Calculated properties

DFT-PBEsol gives the (0001) surface plane of Ba₂NiF₆ (P3̄m1) (9.0 Å slab) a largest on-site spin moment of 1.644 μ_B.